Simulation summary

With optB88-vdW, we obtain for ScTiNi [Pnma] a density of states within about 0.4 eV of the Fermi level of 0.912 states/eV per atom.
Calculations on TiHf2VO8 [C222, orthorhombic] (+1% (100) biaxial strain) with OFR2 yield a density of states within about 0.4 eV of the Fermi level of 0.177 states/eV per atom, a spin polarisation near the Fermi level of 96.55 % and a largest spin moment on one atom of 0.946 μB.
With AM05, we obtain for Pb4Fe3O8F [P4/mmm] (at 3 GPa) a density of states within about 0.4 eV of the Fermi level of 0.433 states/eV per atom, a spin polarisation near the Fermi level of -48.89 % and a largest spin moment on one atom of 3.593 μB.
With LAK, we obtain for SrPtGa [P213, cubic] a density of states within about 0.4 eV of the Fermi level of 0.464 states/eV per atom.
With LDA, we obtain for R-phase NiTi [P-3, trigonal] a density of states within about 0.4 eV of the Fermi level of 1.227 states/eV per atom.
Calculations on Ti5Ru6 [Immm, orthorhombic] (-1% (100) biaxial strain) with v2-sregTM yield a density of states within about 0.4 eV of the Fermi level of 0.686 states/eV per atom.
With r2SCAN, we obtain for LiAgCu4Ga2S8 [Amm2, orthorhombic] (at a pressure of 10 GPa) a density of states within about 0.4 eV of the Fermi level of 0.559 states/eV per atom.
Calculations on NbWMn2 [P4/mmm, tetragonal] (P4/mmm ordered phase, 67% dissimilar pairs) with HSE06 yield a density of states within about 0.4 eV of the Fermi level of 0.426 states/eV per atom.
With r2SCAN, we obtain for Ni2In-type Mn2Sn (NSP calculation) a density of states within about 0.4 eV of the Fermi level of 2.144 states/eV per atom and an energy relative to the ferromagnetic start of 1353 meV per Mn atom.
With LDA, we obtain for Mn2Ir5Rh5 [Pmmm, orthorhombic] (sheared by +4.5% between the [010] and [100] axes) a density of states within about 0.4 eV of the Fermi level of 1.083 states/eV per atom, a spin polarisation near the Fermi level of 18.36 % and a largest spin moment on one atom of 2.301 μB.
With r²SCAN+D3(BJ), we obtain for VPt2S2Se4 [P-3m1, trigonal] (NSP calculation) a density of states within about 0.4 eV of the Fermi level of 0.552 states/eV per atom and an energy relative to the ferromagnetic start of 466.1 meV per V atom.
Calculations on LaCuSb [P63/mmc, hexagonal] (constrained to the LaAuSb lattice) with r2SCAN yield a density of states within about 0.4 eV of the Fermi level of 0.138 states/eV per atom.